Computed values

hexagonal ScMnPb (No. 194) / r2SCAN / ν_H 0.266 / polycrystalline longitudinal elastic wave velocity v_l 3.751 km/s / aggregate shear-wave velocity V_S 2.119 km/s / θ_D from elastic constants 255.4 K
cubic Zr3TiN (No. 221) / HSEsol+SOC / ν_H 0.251 / polycrystalline longitudinal elastic wave velocity v_l 6.665 km/s / aggregate shear-wave velocity V_S 3.842 km/s / θ_D from elastic constants 487.9 K
cubic MgHf3N (No. 221) / LDA / ν_H 0.288 / polycrystalline longitudinal elastic wave velocity v_l 4.805 km/s / aggregate shear-wave velocity V_S 2.621 km/s / θ_D from elastic constants 339.4 K
cubic SrScIr4 (No. 216) / r2SCAN / ν_H 0.379 / polycrystalline longitudinal elastic wave velocity v_l 4.342 km/s / aggregate shear-wave velocity V_S 1.919 km/s / θ_D from elastic constants 247.2 K
cubic SrSnF6 (No. 225) / PBEsol / ν_H 0.349
cubic Ba2Ge (No. 225) / r2SCAN / ν_H 0.275 / polycrystalline longitudinal elastic wave velocity v_l 2.852 km/s / aggregate shear-wave velocity V_S 1.588 km/s / θ_D from elastic constants 150.5 K
cubic perovskite cesium magnesium chloride / B3PW91 / ν_H 0.246 / polycrystalline longitudinal elastic wave velocity v_l 4.226 km/s / aggregate shear-wave velocity V_S 2.451 km/s / θ_D from elastic constants 271.3 K
cubic aluminum niobate (No. 216) / optB88-vdW / ν_H 0.410 / polycrystalline longitudinal elastic wave velocity v_l 7.378 km/s / aggregate shear-wave velocity V_S 2.878 km/s / θ_D from elastic constants 334.7 K
orthorhombic TiTaNb2 (No. 47) / PBEsol / ν_H 0.384 / polycrystalline longitudinal elastic wave velocity v_l 4.784 km/s / aggregate shear-wave velocity V_S 2.079 km/s / θ_D from elastic constants 270.7 K
cubic Sc3ZnN (No. 221) / HSE06 / ν_H 0.175 / polycrystalline longitudinal elastic wave velocity v_l 7.547 km/s / aggregate shear-wave velocity V_S 4.738 km/s / θ_D from elastic constants 604.6 K
cubic SrPdCu4 (No. 216) / PBEsol / ν_H 0.346 / polycrystalline longitudinal elastic wave velocity v_l 4.310 km/s / aggregate shear-wave velocity V_S 2.089 km/s / θ_D from elastic constants 283.6 K
cubic BaSrZnMoO6 (No. 216) / LDA+U / ν_H 0.300 / polycrystalline longitudinal elastic wave velocity v_l 6.336 km/s / aggregate shear-wave velocity V_S 3.390 km/s / θ_D from elastic constants 487.4 K